DFT results

## monoclinic Ge₂P₃SbZn₂ (space group No. 5)
r2SCAN results
remark: doubtful
electron effective mass: 0.13 m_e